DFT results

Within r2SCAN, initial state alone, SrPd3In2 (space group P6/mmm) (element: Pd) is found to have a mean initial-state estimate of the Pd 3d5/2 binding energy of 335.55 eV and a range of the initial-state estimates of Pd 3d5/2 over the sites of 0.00 eV.